DFT results

Zn₃Mg₂La in P6/mmm
functional: r2SCAN meta-GGA
partial DOS of La 5d states at EF per eV and La atom: 0.97
partial DOS of La 4f states at EF per eV and La atom: 0.11
partial DOS of Zn 3d states at EF per eV and Zn atom: 0.006

Bi₂Pd₂ZrMg in I-42d
functional: r2SCAN meta-GGA
partial DOS of Zr 4d states at EF per eV and Zr atom: 0.035
partial DOS of Pd 4d states at EF per eV and Pd atom: 0.002
partial DOS of Bi 6s states at EF per eV and Bi atom: 0.003
partial DOS of Bi 6p states at EF per eV and Bi atom: 0.003

Pb₂In₃RhLa₃ in P-62m
functional: r2SCAN meta-GGA
partial DOS of Pb 6p states at EF per eV and Pb atom: 0.13

AgSe2 in C2/m
functional: r2SCAN+rVV10
partial DOS of Ag 4d states at EF per eV and Ag atom: 0.041
partial DOS of Se 4p states at EF per eV and Se atom: 0.22